Task: estimate the PBEsol result for Al7P2As3Sb2 (R3m, #160) (ε_biax = -3% in the (10-10) plane).
Answer: energy relative to the unstrained cell 18.73 meV/atom and mean in-plane stress, positive in tension -4.171 GPa

Task: estimate the PET-OMat-S (machine-learned potential) result for CdLiPTe4 (I-4, #82) (uniaxial ε_[110] = -2.4%, ε_⊥ = 0).
Answer: energy relative to the unstrained cell 1.406 meV/atom and uniaxial stress, positive in tension -0.525 GPa